DFT results

formula; symmetry; theory; electron effective mass [m_e]
tetragonal silver yttrium gallium selenide Ag2YGaSe4; I-4; DFT (r2SCAN); 0.24